Calculated properties

GGA-PBEsol gives V_{Ga}^{0} (next to 1 Ga and 3 P) in Ga3P2As in C2/m (supercell of 36 atoms) (remark: doubtful) a net spin magnetic moment per cell of 0.317 μ_B and a maximum local spin moment of 0.043 μ_B.
r²SCAN predicts that a (11-20) slab of ordered MgS0.5Te0.5 in R3m (d_slab = 12.8 Å) has an E_vac − E_CBM of 3.04 eV.
BEEF-vdW predicts that Zr2V3Ru in P6_3/mmc has a density of states N(E) averaged over approximately E_F ± 0.4 eV of 1.072 states/eV per atom.
vdW-DF3-opt2 predicts that a sheet of SnGeO3 in P21/c (1 layer) has an effective mass of electrons of 0.69 mₑ.
HSE predicts that Ru_{Co} (site 1 of 2) in Ca2Co3O8 in C2/m (site fraction 1/6) has a density of states N(E) averaged over approximately E_F ± 0.4 eV of 0.096 states/eV per atom, a near-E_F spin polarization of -99.85 %, a net spin magnetic moment per cell of 7 μ_B and a maximum local spin moment of 1.866 μ_B.
GGA-PBEsol gives Ho2CN2O2 in P-3m1 a maximum local spin moment of 3.845 μ_B.
GGA-PBEsol predicts that Fe4CoPt3 in I4/mmm has a magnetization M of 1.71 Bohr magnetons per atom.
PET-OMat-S (machine-learned potential) predicts that Ni2AuZn in Pmmn has a min. optical phonon freq. at Γ (imag. as negative) of 65.74 1/cm.
HSE predicts that the (101) surface of Fe2Pt3Ni in P4/mmm (10.4 Å film) has a WF of 4.47 eV.
revTPSS gives V_{Se}^{0} (5-fold site) in SrLaAgSe3 in Cmcm (36-site supercell, all Δμ = 0 relative to the elemental phases) (remark: doubtful: it includes the strain energy of another functional's geometry) an E_f of 3.41 eV.
LDA gives Ge_{Si} in ZrCoSi in Pnma (12.5% Ge-doped) a density of states N(E) averaged over approximately E_F ± 0.4 eV of 0.721 states/eV per atom.
MACE-MPA-0 (machine-learned potential) gives Hf3Cd2HgGa6 in C2/m a mean atomic volume of 18.4 Å^3/atom.
r2SCAN+SOC predicts that PdPtCuAl in Fmmm has a formation energy per atom of -0.67 eV/atom.
WC gives Rh substituting for Ru in WMoRu3Co3 in P-6m2 (1 in 9) (remark: doubtful: it includes the strain energy of another functional's geometry) a substitution energy E_sub of -0.39 eV.
PBEsol+SOC gives a (110) slab of Ti3Au5 in P4/mmm (d_slab = 4.8 Å) a density of states N(E) averaged over approximately E_F ± 0.2 eV of 1.035 states/eV per atom, a maximum local spin moment of 0.796 μ_B and a maximum on-site orbital magnetic moment (absolute value) of 0.026 μ_B.
TASK predicts that V_{Sn}^{0} in La6NiSn2 in P31m (supercell of 27 atoms) (remark: doubtful: the cells may differ in a second way, such as a distortion that only some of them made, so their differences needn't come from the stated change) has a density of states N(E) averaged over approximately E_F ± 0.4 eV of 0.878 states/eV per atom.